* GaNiPt$_2$ [P4/mmm, #123]: MACE-MPA-0 (machine-learned potential) shear modulus (Hill average) 72.95 GPa, Young's modulus (Hill average) 194.9 GPa, elastic constant C11 277.9 GPa, elastic constant C12 172.0 GPa, elastic constant C13 161.5 GPa, elastic constant C33 244.3 GPa
* SrLaRu [Cmcm]: MACE-MPA-0 (machine-learned potential) shear modulus (Hill average) 8.56 GPa, Young's modulus (Hill average) 23.61 GPa, Poisson's ratio (Hill average) 0.379, longitudinal speed of sound in a polycrystal 2.817 km/s, transverse speed of sound in a polycrystal 1.242 km/s, elastic Debye temperature 130.6 K
* ordered Hg$_{0.25}$Cd$_{0.25}$Zn$_{0.5}$Se [Pmm2, #25]: LDA shear modulus (Hill average) 21.52 GPa, Young's modulus (Hill average) 58.01 GPa, Poisson's ratio (Hill average) 0.348, longitudinal speed of sound in a polycrystal 3.798 km/s, transverse speed of sound in a polycrystal 1.835 km/s, elastic Debye temperature 210.9 K
* TiGd$_3$O [P$\bar{4}$m2, #115]: r²SCAN (remark: doubtful) shear modulus (Hill average) 40.80 GPa, Young's modulus (Hill average) 102.8 GPa, elastic constant C11 109.5 GPa, elastic constant C12 55.92 GPa, elastic constant C13 49.89 GPa, elastic constant C33 111.7 GPa